DFT results

DFT-HSE06 predicts that N2Sr3 [C2/m] has a mean interatomic distance between nitrogen and its 4 nearest neighbouring atoms of 2.599 Å.
DFT-r2SCAN gives As2In4NP [Cm] a mean interatomic distance between nitrogen and its 4 nearest neighbouring atoms of 2.284 Å and a mean interatomic distance between arsenic and its 4 nearest neighbouring atoms of 2.609 Å.
DFT-r2SCAN predicts that AlIn4N4P [Imm2] has a mean interatomic distance between nitrogen and its 4 nearest neighbouring atoms of 2.150 Å.
DFT-r2SCAN gives AsGa2InNSb [P1] a mean interatomic distance between nitrogen and its 4 nearest neighbouring atoms of 2.091 Å.
DFT-HSE06 predicts that Sr3PN [Cm] has a mean interatomic distance between nitrogen and its 4 nearest neighbouring atoms of 2.635 Å and a mean interatomic distance between phosphorus and its 4 nearest neighbouring atoms of 2.950 Å.
DFT-r2SCAN gives In4N3P [Cm] a mean interatomic distance between nitrogen and its 4 nearest neighbouring atoms of 2.213 Å.
DFT-r2SCAN predicts that GeMgNP [I2_12_12_1] has a mean interatomic distance between nitrogen and its 4 nearest neighbouring atoms of 2.069 Å.
DFT-r2SCAN predicts that In4N2PSb [Pm] has a mean interatomic distance between nitrogen and its 4 nearest neighbouring atoms of 2.220 Å and a mean interatomic distance between phosphorus and its 4 nearest neighbouring atoms of 2.566 Å.